DFT results

* sinoite (Si₂N₂O), C atom occupying a N lattice site (C_{N}), in its lowest form at each charge: DD-r²SCAN (remark: not checked against measurements) acceptor ionization energy (0/-) 3.68 eV, pressure coefficient of the (0/-1) transition level relative to the valence band maximum 14 meV/GPa, rate of change with pressure of E_C − E_T for the (0/-1) level 49 meV/GPa
* GaN, complex of a vacancy on the Ga sublattice and a Fe atom occupying a Ga lattice site (V_{Ga}–Fe_{Ga}), charge -2, spin 3, about C1 symmetry, nucleus: N with 3 Ga at 1.92 to 1.93 Å, 3.88 Å from the atom with the most spin: PBEsol on HSE06 geometries (remark: not a gapped ground state in this method) ¹⁴N isotropic hyperfine coupling constant 3.83 MHz, b(¹⁴N) in A∥ = a + 2b 4.58 MHz, C_Q(¹⁴N) 2.03 MHz, net spin within the atom's Voronoi cell 0.606 electrons